DFT-r2SCAN predicts that tetragonal NiSr₂SeO₆ (space group I4/m) (remark: not the ground state) has a mean electron effective mass of 1.00 electron masses.
r²SCAN+rVV10 gives trigonal SbI₃ (antimony triiodide) (space group P3̄1m) an elastic constant C33 of 19.03 GPa, an elastic constant C44 of 4.14 GPa and a Poisson's ratio (Hill average) of 0.266.
DFT (LDA) predicts that orthorhombic lead magnesium sulfide PbMgS₂ (space group Pmmn) has a theoretical band gap of 1.2 eV.
DFT-r2SCAN predicts that cubic cadmium lead telluride Cd₃PbTe₄ (space group Pm3̄m) has a density of 7.340 g/cm³, a mean distance to the nearest neighbour of 3.101 Å, a lattice constant a of 6.203 Å and a mean distance from the Cd site to its 6 nearest neighbours of 3.101 Å.
AM05 predicts that Tl3WO3F3 (space group R3) has a mean electron effective mass of 0.80 electron masses.
DFT-PBEsol predicts that cubic Sc-Ga compound Sc₃Ga (space group Pm3̄m) has a volume of 20 Å³ per atom.
PBEsol+SOC gives tetragonal Co-Cu compound Co₃Cu₅ (space group P4mm) a net magnetic moment of 0.6 μB per atom.
SG4 gives Sc2ZnCoGa4 (space group Amm2) a volume of 16 Å³ per atom.
vdW-DF-C09 gives trigonal sodium manganese fluoride Na₂MnF₆ (space group P3̄1m) a largest spin moment on one atom of 2.646 μB.
CHGNet 0.3.0 (machine-learned potential) gives orthorhombic HfBa₂STe₂Se (space group Immm) (under biaxial strain of +1.6% in the (010) plane) an energy relative to the unstrained cell of 2.285 meV/atom and a mean in-plane stress, positive in tension of 0.649 GPa.
DFT-PBEsol predicts that rhombohedral TiLiNaTeO₆ (space group R3) has a volume of 12 Å³ per atom.
r²SCAN+D3(BJ) gives triclinic C₁₄H₁₄N₄O₆ (space group P1̄) (under uniaxial strain of +3% in the [100] direction) (remark: without LO-TO splitting) a highest zone-center phonon frequency of 3457 cm⁻¹.
DFT-PBEsol predicts that hexagonal Li-Bi compound LiBi (space group P6₃/mmc) has a mean Fermi velocity of 6.748 10⁵ m/s.
DFT-PBEsol gives V3GaO8 (space group Cm) (spins ferromagnetic) a net magnetic moment of 0.2 μB per atom.
AK13 gives monoclinic Zn₂Sb₂O₇ (space group C2/m) (uniaxially strained by +2.4% along [001], zero transverse strain) a theoretical band gap of 2.6 eV.
DFT-r2SCAN predicts that cubic Ca-Hg-Sn compound Ca₂HgSn (space group Fm3̄m) has a volume of 28 Å³ per atom.